Computed values

a-InGaZnO4 cooled at a rate of 270 × 10¹² K/s, Ga atom (bonded to 4 O; 3.91 Å from the defect) at an O vacancy holding one H (charge -1; as H on metal; the missing O was bonded to 2 In and 2 Zn; nearest metals Zn at 1.8 Å, In at 2.1 Å, Zn at 2.1 Å, In at 2.4 Å and Ga at 3.3 Å)
functional: DFT-r2SCAN
remark: such values missed their lab check; a learned potential made the glass; it may ionize in a larger cell; metals trap two of the electrons, and in HSE06 such forms are almost never as stable as charge +1
⁷¹Ga NMR quadrupolar coupling parameter C_Q: 13.9 MHz
quadrupolar asymmetry parameter ηQ: 0.25